Computed values

Calculations on PdYMg (Pnma) with r²SCAN yield a ΔE_f of -0.7 eV/atom.
With r2SCAN+rVV10, we obtain for In4SnTe7 (P-3m1) a ΔE_f of -0.4 eV/atom.
With r²SCAN, we obtain for ordered Hg0.2Zn0.8S (I-4) a ΔE_f of -0.8 eV/atom.
Calculations on Sc2SeTe2 (R-3m) with OFR2 (remark: doubtful: it includes the strain energy of another functional's geometry) yield a ΔE_f of -1.4 eV/atom.
Calculations on CeSb5 (C2/m) with BEEF-vdW yield a ΔE_f of -0.2 eV/atom.
Calculations on MoScN2 (R-3m) with vdW-DF-cx (remark: doubtful: it includes the strain energy of another functional's geometry) yield a ΔE_f of -1.6 eV/atom.
With LDA, we obtain for NbHf4N4 (I4/m) (remark: doubtful: it includes the strain energy of another functional's geometry) a ΔE_f of -1.9 eV/atom.
Calculations on BiInCsH (P3m1) with HSE06 yield a ΔE_f of -0.3 eV/atom.
Calculations on Ti8Ru3Pd (P4/mmm) with HSE06 yield a ΔE_f of -0.6 eV/atom.
Calculations on MnGa2 (P4/mmm) with LDA yield a ΔE_f of -0.2 eV/atom.
Calculations on Al5Ni3Co3Ge (Cmm2) with MACE-MPA-0 (machine-learned potential) yield a ΔE_f of -0.5 eV/atom.
Calculations on Tl4Ga4SeSTe6 (Pm) with LDA (remark: doubtful: it includes the strain energy of another functional's geometry) yield a ΔE_f of -0.3 eV/atom.
Calculations on Pb2TiSnO6 (P4/mmm) with PBEsol yield a ΔE_f of -1.9 eV/atom.
Calculations on CrNb3Zr2 (R-3m) with PET-OMat-S (machine-learned potential) yield a ΔE_f of 0.0 eV/atom.
Calculations on Sc4Te3Se (Pm-3m) (Imma order with 50% unlike pairs) with PET-MAD-S 1.6 (machine-learned potential) yield a ΔE_f of -1.4 eV/atom.
With r²SCAN, we obtain for NaBiW2S8 (C2/m) a ΔE_f of -0.5 eV/atom.